PBEsol on HSE06 geometries gives a Pt substitutional on Zr (Pt_Zr) in baddeleyite (ZrO2) (charge +1, spin 1/2, about C1 symmetry, nucleus: Zr with 7 O at 2.04 to 2.34 Å, 2.34 Å from the atom with the most spin) (remark: hardly checked against measurements for such a metal; the isotropic part lacks core polarization) an axial hyperfine parameter b of ⁹¹Zr (defined by A∥ = a + 2b) of 0.18 MHz.
PBEsol on HSE06 geometries predicts that a Mn substitutional on Hf (Mn_Hf) in HfZrO4 (space group Pc) (polar orthorhombic phase, Hf and Zr in alternate (001) planes, charge +1, spin 2, about C1 symmetry, nucleus: Zr with 7 O at 2.02 to 2.33 Å, 3.28 Å from the atom with the most spin) (remark: hardly checked against measurements for such a metal; a state with opposed spins is lower; the ground state is unsure; the isotropic part lacks core polarization) has an axial hyperfine parameter b of ⁹¹Zr (defined by A∥ = a + 2b) of -0.50 MHz.
HSE06 gives a P substitutional on Si adjacent to a vacant Si site (P_Si–Va_Si) in zircon (ZrSiO4) (charge 0, spin 1/2, about Cs symmetry, nucleus: Zr with 8 O at 2.11 to 2.27 Å, 4.83 Å from the atom with the most spin) (remark: the isotropic part lacks core polarization) an axial hyperfine parameter b of ⁹¹Zr (defined by A∥ = a + 2b) of 0.02 MHz.
r2SCAN on HSE06 geometries gives Zr on Al's site next to interstitial H in α-Al2O3 (space group R-3c) (charge -2, spin 1, about C3 symmetry, nucleus: Zr with 1 H at 1.78 Å and 6 O at 2.15 to 2.26 Å, part of the defect and with the most spin) (remark: hardly checked against measurements for such a metal; the orbital term is left out, and may be large; the isotropic part lacks core polarization; in a test radical the isotropic part was over 25% off the all-electron value) an axial hyperfine parameter b of ⁹¹Zr (defined by A∥ = a + 2b) of 6.90 MHz.